Calculated properties

r²SCAN+U predicts that triclinic BiMn(BO3)2 (P-1, #2) (at 300 kelvin) has a 100 × F_cubic/F_harmonic at classical thermal displacements of 14, a percent of heat-carrying phonon scattering due to four-phonon processes of 7 and a coherences' conductivity κ_C as a percentage of total lattice thermal conductivity of 11.